## WPt5 (P-62m)
r2SCAN+SOC results
volume: 15.2 Å3/atom

## InAl3As3P (Pm)
PET-MAD-S 1.6 (machine-learned potential) results
volume: 23.6 Å3/atom

## V7Cr (I4/mmm), +3% biaxial strain parallel to (001)
PET-MAD-S 1.6 (machine-learned potential) results
volume: 13.5 Å3/atom

## MgCd3Te3Se (Pm)
MS1 results
harmonic mean of the directional hole effective masses: 0.305 m₀

## La2NiIr (Cm)
PBEsol+DMFT results
largest local d moment surviving at long times in the paramagnet: 0.070 μB
largest instantaneous d-electron local moment: 1.042 μB
quasiparticle mass renormalisation: 1.066

## Hf3GeSn2 (P3m1)
PBEsol results
remark: doubtful: the cell is unstable against strain in DFT
C11: 68.11 GPa
C12: 68.27 GPa
C13: 86.73 GPa
C33: 169.4 GPa
C44: -501.1 GPa

## CdIn2GeO6 (R-3)
r²SCAN results
formation energy: -1.67 eV/atom

## ScGa2AlN4 (P3m1)
SCAN results
computed band-gap energy: 2.84 eV